Simulation summary

| Crystal | Case | Theory | Remark | Energy of mixing from ZnSiS3 and ZnGeS3 as such sheets [meV/atom] |
|---|---|---|---|---|
| Zn₃Si₂GeS₉ | atomically thin sheet | PET-OMAD-S (machine-learned potential) | doubtful: the cell and its end members may not have kept one structure | -9.761 |